Q: What does HSE06 hybrid DFT give for an O vacancy–NH complex near the amorphous SiO$_2$/amorphous InGaZnO$_4$ interface (model 2) (1.7 Å into the amorphous SiO2 from interface 1) (remark: one site in one model; includes a wider rearrangement of the stack; not checked against measurements)?
A: The passivation energy relative to N$_2$ and H$_2$ molecular reservoirs (negative = exothermic), E$_F$ at midgap of amorphous InGaZnO$_4$ is -1.56 eV and the passivation reaction energy using NH$_3$ as the source and giving off H$_2$ (negative for exothermic), with E$_F$ at mid-gap of amorphous InGaZnO$_4$ is -0.45 eV.

Q: What does HISS give for V_O with NH added, near the amorphous HfO$_2$/amorphous In$_2$O$_3$ interface (2.4 Å into the amorphous In2O3 from interface 1) (remark: one site in one model; a lower structure may be missing; the passivant doesn't stay bonded at the defect; includes a wider rearrangement of the stack; not checked against measurements)?
A: The passivation energy relative to N$_2$ and H$_2$ molecular reservoirs (negative = exothermic), E$_F$ at midgap of amorphous In$_2$O$_3$ is 0.70 eV and the passivation reaction energy using NH$_3$ as the source and giving off H$_2$ (negative for exothermic), with E$_F$ at mid-gap of amorphous In$_2$O$_3$ is 1.92 eV.